Calculated properties

Compound	Symmetry	Case	Theory	Remark	r_min(Zn–P), charge state q = 0 [Å]
cubic GaAl3P4	P-43m	Zn_i, alloy with an ordered atomic arrangement	DD-RSH-CAM	the guest may have taken a host atom's site	2.26